Computed values

Within r2SCAN, NaMnFeS3 [P21/m, monoclinic] is found to have a mean Bader basin volume (Na) of 9.7 Å³, a mean Bader basin volume (Mn) of 11.2 Å³, a mean Bader basin volume (Fe) of 11.5 Å³ and a mean Bader basin volume (S) of 29.6 Å³.
Mg3Zr2Pt2 [R-3m, rhombohedral] was studied in r2SCAN, where its mean Bader basin volume (Mg) equals 7.0 Å³, its mean Bader basin volume (Zr) equals 16.3 Å³ and its mean Bader basin volume (Pt) equals 42.3 Å³.